{"compound": "Y on top of In₂AsP(001)", "method": "DFT (r2SCAN)", "interfacial energy γ [J/m^2]": -3.67}
{"compound": "V on top of BAs(001)", "method": "DFT (r2SCAN)", "interfacial energy γ [J/m^2]": 0.563}